SrCa2Zn2Si2 (R-3m, No. 166), (11-20) slab, 8.3 Å thick / HSE / density of states N(E) averaged over approximately EF ± 0.2 eV: 0.355 states/eV per atom
Ti4GaSn (P-6m2, No. 187), (11-20) slab, 4.6 Å thick / r²SCAN / density of states N(E) averaged over approximately EF ± 0.2 eV: 1.386 states/eV per atom
Sc5Ag4Al (P4/mmm, No. 123) / HSE / density of states N(E) averaged over approximately EF ± 0.2 eV: 0.531 states/eV per atom
Ni6GeTe2 (I4mm, No. 107) / r²SCAN / density of states N(E) averaged over approximately EF ± 0.2 eV: 0.593 states/eV per atom / GH: 48.20 GPa / E_VRH: 128.0 GPa / elastic modulus C11: 191.2 GPa / elastic modulus C12: 63.64 GPa / elastic modulus C13: 110.1 GPa